Calculated properties

Task: estimate the PET-OMAD-S (machine-learned potential) result for Ti3RhPt2 (P4/mmm).
Answer: lowest optical phonon at the zone centre (negative if imaginary) 61.43 cm⁻¹